Calculated properties

fcc Au(111) deposited on orthorhombic Si2CN4(100) by r²SCAN+rVV10 -> closest atomic contact across the interface 2.20 angstrom, interfacial dipole -0.386 eV